RbCdAuSe2 (Cmme) / r2SCAN+rVV10 / mean Bader charge (Rb): 0.83 e / mean Bader charge (Cd): 0.78 e / mean Bader charge (Au): -0.11 e / mean Bader charge (Se): -0.75 e
monoclinic ZnRb₂SbH (P2₁/m) / r2SCAN+rVV10 / mean Bader charge (Rb): 0.75 e / mean Bader charge (Zn): 0.24 e / mean Bader charge (Sb): -1.18 e / mean Bader charge (H): -0.56 e
NiPt5Zn2 (Pbam) / DFT-r2SCAN / mean Bader charge (Ni): 0.41 e / mean Bader charge (Pt): -0.39 e / mean Bader charge (Zn): 0.77 e
CrAu5 (Cm) / DFT-r2SCAN / mean Bader charge (Cr): 0.94 e / mean Bader charge (Au): -0.19 e
orthorhombic germanium monosulfide (Cmcm) / r2SCAN+rVV10 / mean Bader charge (Ge): 0.90 e / mean Bader charge (S): -0.90 e
tetragonal AgPd₄Sr₂Sb₃ (P4̄m2) / DFT-r2SCAN / mean Bader charge (Sr): 1.45 e / mean Bader charge (Pd): -0.63 e / mean Bader charge (Ag): -0.10 e / mean Bader charge (Sb): -0.09 e
ScTiV2O6 (R3) / r2SCAN+U / mean Bader charge (Sc): 2.07 e / mean Bader charge (Ti): 2.33 e / mean Bader charge (V): 1.79 e / mean Bader charge (O): -1.33 e
monoclinic InAu₂NiO₆ (C2/c) / r2SCAN+U / mean Bader charge (Ni): 1.47 e / mean Bader charge (Au): 1.23 e / mean Bader charge (In): 1.99 e / mean Bader charge (O): -0.99 e
C6H4Cl2N2O2 (P21/c) / r2SCAN+rVV10 / mean Bader charge (C): 0.21 e / mean Bader charge (H): 0.32 e / mean Bader charge (O): -0.54 e / mean Bader charge (N): -0.52 e / mean Bader charge (Cl): -0.21 e
Mg5ZnIn2 (I4/mmm) / DFT-r2SCAN / mean Bader charge (Mg): 1.09 e / mean Bader charge (Zn): -2.85 e / mean Bader charge (In): -1.30 e
γ-cesium lead iodide (Pnma) / r2SCAN+rVV10 / mean Bader charge (Cs): 0.83 e / mean Bader charge (Pb): 1.01 e / mean Bader charge (I): -0.62 e
tetragonal Pt₂BaGe₂ (I4/mmm) / DFT-r2SCAN / mean Bader charge (Ba): 1.33 e / mean Bader charge (Pt): -1.01 e / mean Bader charge (Ge): 0.35 e